Simulation summary

trigonal CNbW (P3̄m1) | DFT (PBEsol) | formation energy: -0.34 eV/atom